Simulation summary

With hybrid DFT (HSE06), we obtain for orthorhombic SrYAl3O7 (space group Cmm2) a computed least direct gap of 6.20 eV, a density of 3.96 g/cm³ and an energy above competing phases of 18 meV/atom.
With r²SCAN+U, we obtain for cubic molybdic oxide (space group Pa-3) a density of 4.22 g/cm³ and an energy above competing phases of 10 meV/atom. Experimentally, MoO3 (molybdite, Pnma) has a density of 4.72 g/cm³.
Calculations on Be18ScHf17NbTe18 (space group Pmm2) with DFT (r2SCAN) yield a largest atomic moment of 1.41 μB, a magnetisation of 0.00 T, a size of the spin polarisation at Fermi level of 0.00 % and a lead of parallel spins over the best other order of -33 meV per magnetic atom.
With r²SCAN+U, we obtain for triclinic Sr7FeTa4V4O24 (space group P1) a density of 6.59 g/cm³ and an energy above competing phases of 34 meV/atom.
Calculations on the (111) orthorhombic Sc2BO surface (space group Cmcm) with DFT (r2SCAN) yield a surface energy of 1.4 J/m2.
Calculations on N-site C in orthorhombic gallium(III) nitride (space group Pbca) with the study of a defect (r²SCAN, against HSE06's band edges) yield a defect's formation energy in mid-gap, under the growth that favours it of 1.99 eV.
With r²SCAN+rVV10, we obtain for triclinic Cs3Ga2SiAsTe5 (space group P-1) a density of 4.63 g/cm³, an energy above competing phases of 58 meV/atom and a cohesive energy of 3.15 eV/atom.
With r²SCAN, from the Fermi surface, we obtain for orthorhombic ZrMnAl (space group Cmcm) a mean plasma frequency of 1.50 eV.
Calculations on tetragonal AlGeAsO6 (space group P4_2nm) with DD-r²SCANH with spin-orbit coupling yield an excess of the least direct gap over the band gap by DD-r2SCANH of 0.00 eV.
With r²SCAN+rVV10, we obtain for the (001) monoclinic HfVS4 surface (space group P2/m) a work function of 6.3 eV.
With r²SCANh, we obtain for rhombohedral Zn5Ge4Ta2O18 (space group R-3) a computed least direct gap of 4.85 eV, a density of 7.03 g/cm³ and an energy above competing phases of 64 meV/atom.
Calculations on monoclinic NaAg2Mg2Ga3S8 (space group P2) with hybrid DFT (HSE06) yield a computed band gap of 2.8 eV.
With r²SCAN+rVV10, we obtain for tetragonal Hg2SnSiAs4 (space group I-4) a volume of 26 Å³/atom.
Calculations on trigonal MgTiTeO6 (space group P321) with DFT (r2SCAN) yield an energy of formation of -2.3 eV/atom.
Calculations on monoclinic Li3Cu3Zn2Al6SeS13 (space group P2) with hybrid DFT (HSE06) yield a net moment of 0.0 μB/atom.
With hybrid DFT (HSE06), we obtain for monoclinic BiP9 (space group P2_1/m) an energy of formation of 0.0 eV/atom.